First-principles data

rock-salt NaCl (space group Fm-3m), -1.5% uniaxial strain along [111] | DFT (PBEsol) | energy relative to the unstrained cell: 0.687 meV/atom | uniaxial stress, positive in tension: -0.457 GPa
tetragonal Pt2Si, +1.2% biaxial strain in the (110) plane | MACE-MPA-0 (machine-learned potential) (remark: doubtful) | energy relative to the unstrained cell: 2.864 meV/atom | mean in-plane stress, positive in tension: 2.498 GPa
Cd2SnZnO4 (space group Pm), +2.4% biaxial strain in the (001) plane | PBE+D3(BJ) | energy relative to the unstrained cell: 5.564 meV/atom | mean in-plane stress, positive in tension: 2.480 GPa
WMo2 (space group P-3m1), +1% biaxial strain in the (0001) plane, other dimensions held | EAM (force field) | energy relative to the unstrained cell: 6.549 meV/atom | mean in-plane stress, positive in tension: 6.508 GPa
MgPbSSe (space group R3m), -1.6% biaxial strain in the (11-20) plane | PET-OMAD-S (machine-learned potential) | energy relative to the unstrained cell: 3.937 meV/atom | mean in-plane stress, positive in tension: -1.754 GPa
Al2Se2ClBr (space group Pmm2), +1.2% biaxial strain in the (001) plane | PBE+D3(BJ) | energy relative to the unstrained cell: 2.427 meV/atom | mean in-plane stress, positive in tension: 1.495 GPa
CaCdZn2O4 (space group Amm2), -1.5% biaxial strain in the (010) plane | PET-OMat-S+D3(BJ) (machine-learned potential) | energy relative to the unstrained cell: 3.641 meV/atom | mean in-plane stress, positive in tension: -2.545 GPa
ZrMoC2 (space group P4/mmm), +1.5% biaxial strain in the (001) plane | DFT (r2SCAN) (remark: doubtful) | energy relative to the unstrained cell: 9.974 meV/atom